Computed values

Co3PtSi4 [Pm] by GFN1-xTB (tight binding) → softest optical mode frequency at q = 0 (negative if unstable) 94.85 cm^-1
YSc2InN4 [P4/mmm] by SevenNet-0 (machine-learned potential) → softest optical mode frequency at q = 0 (negative if unstable) 123.5 cm^-1